## O vacancy occupied by two H atoms in amorphous InGaZnO4 with a cooling rate of 270 K ps⁻¹
HISS results
remark: a learned potential made the glass; not checked against measurements
standard deviation among sites of the energy per H to fill the vacancy from gaseous H2, empty vacancy at q = 0, filled vacancy at q = 0, Fermi level at the conduction band edge: 0.28 eV
standard deviation among sites of the energy per H to fill the vacancy from gaseous H2, empty vacancy at q = +2, filled vacancy at q = 0, Fermi level at the conduction band edge: 0.47 eV